Within PBEsol+DMFT, YPt3Ni2 (space group P6/mmm) is found to have a largest long-lived d-shell local moment in the paramagnetic state of 0.162 Bohr magnetons and a largest instantaneous d-shell magnetic moment of 1.035 Bohr magnetons.
Within rev-vdW-DF2, a (100)-oriented surface of Ba4SbTe2Br (space group I4/mmm) (10.3 Å thick) is found to have an IP of 3.39 eV.
Ni replacing Pd (NiPd) (site 1 of 5) in Pd14ZnAl (space group P4/mmm) (1 of 28 replaced) was studied in SevenNet-l3i5 (machine-learned potential), where its energy of substitution equals 0.48 eV.
Within BEEF-vdW, Cu replacing Ru (CuRu) (next to 1 Hf and 7 Sc) in Sc2HfRu3 (space group P-3m1) (1 of 18 replaced) (remark: doubtful: it includes the strain energy of another functional's geometry) is found to have an energy of substitution of 0.22 eV.